{"formula": "Zr2PH2", "sg": "P-3m1", "xc": "DFT-r2SCAN", "cell volume per atom [Å³ per atom]": 13.0}
{"formula": "Cu2I4SZr", "sg": "I4/m", "xc": "r2SCAN+rVV10", "cell volume per atom [Å³ per atom]": 29.2}